Simulation summary

## Sc2Ni21B6 in Fm-3m
r2SCAN results
net magnetization: 0.04 Bohr magnetons per atom

## AuHfF$_{6}$ (gold hafnium fluoride) in I4/mmm, no. 139
r2SCAN results
net magnetization: 0.12 Bohr magnetons per atom

## TaVNi intermetallic in Imma, no. 74
r2SCAN results
net magnetization: 0.27 Bohr magnetons per atom

## SnVTe$_{4}$ (tin vanadium telluride) in C2/m, no. 12
r2SCAN+rVV10 results
net magnetization: 0.00 Bohr magnetons per atom

## FrKN4 in I41/amd
r2SCAN results
net magnetization: 0.27 Bohr magnetons per atom

## Cs$_{3}$Be$_{2}$Br$_{8}$ (cesium beryllium bromide) in R-3m, no. 166
r2SCAN+rVV10 results
net magnetization: 0.08 Bohr magnetons per atom

## Ca$_{2}$MnGa$_{3}$ intermetallic in Cmcm, no. 63
r2SCAN results
net magnetization: 0.00 Bohr magnetons per atom

## SrOsCl$_{6}$ (strontium osmium chloride) in R-3m, no. 166
r2SCAN+rVV10 results
net magnetization: 0.00 Bohr magnetons per atom

## CrNi3Pt in C2/m
r2SCAN results
net magnetization: 0.43 Bohr magnetons per atom

## C$_{12}$H$_{14}$CoF$_{2}$N$_{2}$O$_{8}$ in C2/m, no. 12
r2SCAN+rVV10 results
net magnetization: 0.08 Bohr magnetons per atom

## ScZr3In4 in P4/mmm
r2SCAN results
net magnetization: 0.07 Bohr magnetons per atom

## BaMg30FeO32 in P4/mmm
r2SCAN+U results
net magnetization: 0.06 Bohr magnetons per atom

## Y$_{8}$MnIn$_{3}$ intermetallic in P6$_{3}$mc, no. 186
r2SCAN results
net magnetization: 0.17 Bohr magnetons per atom

## ScZrCoNi intermetallic in F-43m, no. 216
r2SCAN results
net magnetization: 0.00 Bohr magnetons per atom

## La$_{2}$CoSi (lanthanum cobalt silicide) in P2$_{1}$/m, no. 11
r2SCAN results
net magnetization: 0.00 Bohr magnetons per atom

## VNiRhPd in I-4m2
r2SCAN results
net magnetization: 0.05 Bohr magnetons per atom

## La3Fe4Al2 in C2/m
r2SCAN results
net magnetization: 0.00 Bohr magnetons per atom

## MnPd4Zn5 in P4/mmm
r2SCAN results
net magnetization: 0.00 Bohr magnetons per atom

## EuNiIn2 in Cmcm
r2SCAN results
net magnetization: 1.78 Bohr magnetons per atom

## Fe3Ir in P2/m
r2SCAN results
net magnetization: 2.38 Bohr magnetons per atom

## Sr2CaAmO6 in P21/c
r2SCAN results
net magnetization: 0.30 Bohr magnetons per atom

## Y$_{3}$Os$_{2}$O$_{10}$ (yttrium osmium oxide) in P-1, no. 2
r2SCAN results
net magnetization: 0.07 Bohr magnetons per atom

## Zr$_{2}$VPd$_{4}$As$_{4}$ (zirconium vanadium palladium arsenide) in Pm, no. 6
r2SCAN results
net magnetization: 0.00 Bohr magnetons per atom

## NbVAl intermetallic in Pnma, no. 62
r2SCAN results
net magnetization: 0.00 Bohr magnetons per atom

## AgCu(NH$_{3}$)$_{4}$(SCN)$_{3}$ in C2/m, no. 12
r2SCAN+rVV10 results
net magnetization: 0.00 Bohr magnetons per atom

## Cs$_{2}$CrCl$_{5}$·4H$_{2}$O in C2/c, no. 15
r2SCAN+U results
net magnetization: 0.15 Bohr magnetons per atom

## Rb3Ba2RhO6 in C2/m
r2SCAN results
net magnetization: 0.17 Bohr magnetons per atom

## MoFe$_{14}$Ge (molybdenum iron germanide) in Cmmm, no. 65
r2SCAN results
net magnetization: 2.19 Bohr magnetons per atom

## K$_{4}$CaCe$_{3}$S$_{8}$ (potassium calcium cerium sulfide) in R-3m, no. 166
r2SCAN+rVV10 results
net magnetization: 0.12 Bohr magnetons per atom

## Ti$_{7}$Zn$_{2}$In$_{3}$ intermetallic in Fmmm, no. 69
r2SCAN results
net magnetization: 0.00 Bohr magnetons per atom

## Ti2FePt2CuAl2 in P-4m2
r2SCAN results
net magnetization: 0.00 Bohr magnetons per atom

## URuAl intermetallic in P-62m, no. 189
r2SCAN results
net magnetization: 0.71 Bohr magnetons per atom